Simulation summary

Crystal & Space group & System & Theory & Surface formation energy [J m-2] \\
\hline
Co4 S8 Sn1 (1 0 0) surface & F-43m, cubic & 2 S termination above 2 Co & r2SCAN & 0.36 \\
Sb4 V5 (1 1 0) surface & I4/m, tetragonal & Sb termination above V & r2SCAN & 0.55 \\